Calculated properties

Calculations on the reactant complex of the gas-phase reaction Si(CH3)3(NHSi(CH3)3) + Si(NH2)4 → Si(CH3)3(NH2) + Si(CH3)3(NHSi(NH2)3) (singlet; second reactant: a molecular model of an amino group; surface modeled: silicon nitride) with ωB97X-D3(BJ) yield an entropy change from the isolated reactants at 298 K and 1 bar of -170.0 J/(mol K) and a Hirshfeld group charge Q of the atoms originating from the first reactant of -0.02 e. Calculations on the exit-channel complex of the gas-phase NH₃ + Si(OCH₃)(OSiH₃)₃ → Si(OH)(OSiH₃)₃ + CH₃NH₂ reaction (singlet; second reactant: a molecular model of a methoxy group; surface modeled: silica) with ωB97X-D3(BJ) yield an entropy change from the isolated reactants at 298 K and 1 bar of -155.7 J/(mol K) and a Hirshfeld group charge Q of the atoms originating from the first reactant of 0.20 e. Calculations on the reactant complex of the gas-phase abstraction MoO2I2 + H → MoO2I + HI (doublet) with ωB97X-D3(BJ) yield an entropy change from the isolated reactants at 298 K and 1 bar of -91.5 J/(mol K), a molybdenum–hydrogen interatomic distance for the additional bond joining the reactants of 1.81 Å, a MBO(Mo–H) for the additional bond between reactants 1 and 2 of 0.53, a Hirshfeld group charge Q of the atoms originating from the first reactant of 0.00 e and a summed atomic spin populations Σρ_spin of the reactant 1 fragment of 0.89. Calculations on the product complex of the gas-phase ligand exchange NbF5 + Al(N(CH3)2)3 → Nb(N(CH3)2)F4 + Al(N(CH3)2)2F (multiplicity = 1) with ωB97X-D3(BJ) yield an entropy change from the isolated reactants at 298 K and 1 bar of -200.7 J/(mol K), a niobium–nitrogen interatomic distance for the additional bond joining the reactants of 2.20 Å, a MBO(Nb–N) for the additional bond between reactants 1 and 2 of 0.60 and a Hirshfeld group charge Q of the atoms originating from the first reactant of -0.19 e. With ωB97X-D3(BJ), we obtain for the reactant complex of the gas-phase abstraction Ru(chd)(CO)3 + H → Ru(cyclo[CH2CHCHCHCHCH])(CO)3 + H2 (doublet; chd: 1,3-cyclohexadiene) an entropy change from the isolated reactants at 298 K and 1 bar of -76.9 J/(mol K), a ruthenium–hydrogen interatomic distance for the additional bond joining the reactants of 1.62 Å, a MBO(Ru–H) for the additional bond between reactants 1 and 2 of 0.84, a Hirshfeld group charge Q of the atoms originating from the first reactant of 0.10 e and a summed atomic spin populations Σρ_spin of the reactant 1 fragment of 0.99. Calculations on the reactant complex of the gas-phase addition Ta((CH3)3CN)(N(CH3)2)3 + N2H4 → Ta((CH3)3CNH)(N(CH3)2)3(NH2NH) (multiplicity = 1) with ωB97X-D3(BJ) yield an entropy change from the isolated reactants at 298 K and 1 bar of -162.7 J/(mol K) and a Hirshfeld group charge Q of the atoms originating from the first reactant of -0.19 e. With ωB97X-D3(BJ), we obtain for the pre-reaction complex of the gas-phase insertion HfI₄ + SiCl₂ → Hf(SiCl₂I)I₃ (multiplicity = 1) an entropy change from the isolated reactants at 298 K and 1 bar of -152.7 J/(mol K), a hafnium–chlorine interatomic distance for the additional bond joining the reactants of 2.58 Å, a MBO(Hf–Cl) for the additional bond between reactants 1 and 2 of 0.53 and a Hirshfeld group charge Q of the atoms originating from the first reactant of 0.04 e. With ωB97X-D3(BJ), we obtain for the precursor complex in the gas-phase ligand metathesis of HfF₄ with Zn(C₂H₅)₂ giving Hf(C₂H₅)F₃ and Zn(C₂H₅)F (multiplicity = 1) an entropy change from the isolated reactants at 298 K and 1 bar of -161.1 J/(mol K) and a Hirshfeld group charge Q of the atoms originating from the first reactant of -0.21 e. With ωB97X-D3(BJ), we obtain for an intermediate in the gas-phase exchange of ligands between YCl₃ and Al(CH₃)₃ to give Y(CH₃)Cl₂ and Al(CH₃)₂Cl (singlet, with both the reactant and the product bonds) an entropy change from the isolated reactants at 298 K and 1 bar of -173.9 J/(mol K) and a Hirshfeld group charge Q of the atoms originating from the first reactant of -0.03 e. With ωB97X-D3(BJ), we obtain for the reactant complex of the gas-phase protolysis Cu(acac)2 + CH3OH → Cu(CH3O)(acac) + Hacac (doublet; Hacac: acetylacetone (enol), acac: acetylacetonate) an entropy change from the isolated reactants at 298 K and 1 bar of -138.0 J/(mol K), a Hirshfeld group charge Q of the atoms originating from the first reactant of -0.05 e and a summed atomic spin populations Σρ_spin of the reactant 1 fragment of 1.00. Calculations on an intermediate of the gas-phase ligand exchange Ru(Me-amd)2(CO)2 + AlH3 → RuH(Me-amd)(CO)2 + AlH2(Me-amd) (singlet, with both the old and the new bonds; Me-amd: N,N'-dimethylacetamidinate) with ωB97X-D3(BJ) yield an entropy change from the isolated reactants at 298 K and 1 bar of -185.4 J/(mol K), a ruthenium–aluminum interatomic distance for the additional bond joining the reactants of 2.80 Å, a MBO(Ru–Al) for the additional bond between reactants 1 and 2 of 0.34 and a Hirshfeld group charge Q of the atoms originating from the first reactant of 0.18 e. With ωB97X-D3(BJ), we obtain for the product complex for the gas-phase ligand-exchange reaction HfI₄ + Si₂H₆ → HfHI₃ + SiH₃SiH₂I (multiplicity = 1) an entropy change from the isolated reactants at 298 K and 1 bar of -159.6 J/(mol K), a r(Hf-Si) for the shorter additional inter-reactant bond of 2.90 Å, a Hf–Si Mayer bond order (shorter extra bond linking the reactants) of 0.31, a r(Hf-Si) for the longer additional inter-reactant bond of 2.98 Å, a Mayer BO (Hf-Si, longer additional reactant–reactant bond) of 0.24 and a r(Hf-H) for the shorter additional inter-reactant bond of 2.18 Å.